Ti3NiRh2 (P4/mmm, No. 123) / r²SCAN / energy of formation: -0.6 eV per atom
ScAs3Se2Te4 (R3m) / r2SCAN+rVV10 / energy of formation: -0.4 eV per atom
Sc3HfSn2C2 (P3m1, No. 156) / LAK / energy of formation: -0.7 eV per atom
RbVOBr3Cl (P1) / rVV10 / energy of formation: -1.7 eV per atom
In6AlSb7 (I-4m2, No. 119) / SOGGA11 (remark: doubtful: it includes the strain energy of another functional's geometry) / energy of formation: 0.0 eV per atom
CdAuSn (F-43m, No. 216) / SevenNet-0 (machine-learned potential) / energy of formation: -0.2 eV per atom
CaZnAl (P4/nmm) / vdW-DF-cx / energy of formation: -0.3 eV per atom
WRh2Cu (Pmmm, No. 47) / r²SCAN / energy of formation: -0.1 eV per atom
Ta4W (R-3m, No. 166) / RPA@r2SCAN / energy of formation: 0.0 eV per atom
CsAuC2 (P4/mmm) / r2SCAN+rVV10 / energy of formation: 0.1 eV per atom
TlKF2 (R-3m, No. 166) / PBEsol+D3(BJ) / energy of formation: -2.4 eV per atom
Ba3S2Te (P-3m1, No. 164) / r²SCAN / energy of formation: -2.3 eV per atom